DFT results

formula  case  functional  remark  result
Si dangling bond (backed by two C and one N) with added SH near the interface of nitrided SiO2 on 4H-SiC(11-20)  0.7 Å into the 4H-SiC from interface 2  HISS  one site in one model; the site was built around H, so may be tight; a lower structure may be missing; not checked against measurements  binding energy with respect to a gas-phase SH radical, positive when bound, with charge q = +1 before and after 0.74 eV; binding energy with respect to a gas-phase SH radical, positive when bound, with charge q = 0 before and after 2.75 eV; binding energy (positive if bound) relative to a free SH radical (Fermi level at the VBM of 4H-SiC) 1.09 eV; binding energy (positive if bound) relative to a free SH radical (Fermi level at mid-gap of 4H-SiC) 2.75 eV; binding energy (positive if bound) relative to a free SH radical (Fermi level at the CBM of 4H-SiC) 2.30 eV
Ge dangling bond (backed by two Ge and one Si) with added SH near the interface of SiO2 on relaxed Si0.25Ge0.75(001)  0.5 Å into the Si0.25Ge0.75 from interface 2  r2SCAN  one site in one model; the site was built around H, so may be tight; a lower structure may be missing; its depth differs with its charge; not checked against measurements  binding energy with respect to a gas-phase SH radical, positive when bound, with charge q = 0 before and after 2.52 eV; binding energy (positive if bound) relative to a free SH radical, Fermi level at the VBM of Si₀.₂₅Ge₀.₇₅ 2.31 eV; energy released on binding a free SH radical, Fermi level at the middle of the Si₀.₂₅Ge₀.₇₅ band gap 2.08 eV; ΔEb (positive if bound) relative to a free SH radical for EF = E_CBM(Si₀.₂₅Ge₀.₇₅) 1.84 eV